DFT results

TiBiO3 [R3m]
functional: DFT-LDA
D(E) averaged from about 0.4 eV below to about 0.4 eV above EF: 0.555 states/eV per atom

Ta3Si3C5 [Cm]
functional: MS2
D(E) averaged from about 0.4 eV below to about 0.4 eV above EF: 0.178 states/eV per atom